Compound; Space group; Case; Method; Remark; Result
RuCoGeSi; P21; (100) surface, 4.6 Å film; PBEsol; -; work function 4.6 eV
ordered Ge0.5Si0.5O2; Cmmm; neutral vacant O site (next to 2 Ge and 1 Si), -1.5% biaxial strain in the (001) plane ({001} in the parent tetragonal cell), 24-atom supercell, referenced to the pure elements; PBEsol; -; defect formation energy 4.9 eV
SnCuO2; P4mm; nanosheet, 2-layer; PBE+D3(BJ); doubtful; cleavage energy 0.4 J/m²
W4Mo3; I4/mmm; (110) surface, 4.4 Å film; r²SCAN; -; "mean distance to the nearest neighbour 2.573 Å; distance between the film's outermost nuclei 2.100 Å; shortest distance between two atoms 2.570 Å"
MnFe2Co2Ni7; P2/m; -; PBEsol; -; net moment 1.3 μB per atom
LaY2LuO6; P3m1; Mg-on-Lu substitution, 1-in-4 replacement; PBEsol; doubtful; substitution energy 4.8 eV
ordered Ge0.25Si0.75O2; Cmmm; neutral vacant Si site (site 1 of 2), relative to the pure elements, supercell of 24 atoms; LDA; doubtful: it includes the strain energy of another functional's geometry; defect formation energy 14.4 eV
(11-20)-oriented ordered In0.5Al0.5Sb surface; R3m; t_film = 11.4 Å; PET-MAD-S 1.6 (machine-learned potential); -; surface energy 0.5 J/m²
VWN2; Imm2; Nb-on-vanadium substitution, 1-in-8 replacement; PBEsol; -; density of states within about 0.4 eV of the Fermi level 0.472 states/eV per atom
high-temperature clinoenstatite (MgSiO3); C2/c; (001) surface, 9.8 Å film; r²SCAN; -; surface energy 1.3 J/m²
(11-20)-oriented Pb4SnSe3Te2 surface; R3m; t_film = 8.9 Å; HSEsol; -; calculated band gap 1.4 eV
Ti4C3N; Pm-3m; neutral vacant N site, supercell of 32 atoms; PBEsol; -; density of states within about 0.4 eV of the Fermi level 0.265 states/eV per atom